DFT results

Q: What does r²SCAN give for SrCaIrO6 (strontium calcium iridium oxide) (P-31c)?
A: The Ir local moment is 0.39 μB and the O local moment is 0.05 μB.

Q: What does r2SCAN+rVV10 give for C6H11N3O3 (P21)?
A: The energy above the hull (EAH) is 164 meV per atom, the crystal binding energy relative to isolated atoms is 4.52 eV atom⁻¹ and the crystallographic density D_x is 1.41 g/cm3.

Task: estimate the GW (G0W0 from r2SCAN) result for β-tellurium(I) iodide.
Answer: calculated direct gap E_g^dir 1.71 eV, quasi-particle pole strength at the valence band top 0.74, quasiparticle weight at the conduction band minimum 0.76, calculated fundamental gap including spin–orbit effects 1.23 eV and calculated smallest direct gap including spin–orbit coupling (SOC) 1.43 eV
Measurements on it find a band gap of 0.78 eV (β, single crystal, thermal gap from conductivity, electrical conductivity vs temperature). Measurements on TeI (α, P-1) find a band gap of 1.32 eV (single crystal, 300 K, direct, optical absorption).

Q: What does r²SCAN give for Cs3K2CeF9 (cesium potassium cerium fluoride) (P-3m1)?
A: The calculated direct gap E_g^dir is 1.68 eV.

Task: estimate the HSE06 result for CsPaP2 (R-3m).
Answer: calculated direct gap E_g^dir 2.07 eV, calculated fundamental gap including spin–orbit effects 1.96 eV and calculated smallest direct gap including spin–orbit coupling (SOC) 2.04 eV

Task: estimate the HSE06 result for NH6AsO4 (I-42d).
Answer: calculated bandgap energy 6.18 eV

Q: What does r2SCAN+rVV10 give for KHC5O4S2 (P21/c)?
A: The nearest-neighbour H–O distance is 1.09 Å, the nearest-neighbour C–O distance is 1.23 Å, the closest C–C contact distance is 1.35 Å, the nearest-neighbour C–S distance is 1.74 Å and the nearest-neighbour K–O distance is 2.67 Å.

Task: estimate the r²SCAN result for Ca2RhRuO6 (P21/c).
Answer: average spin moment m_s per Ru site including the moments it induces 3 μB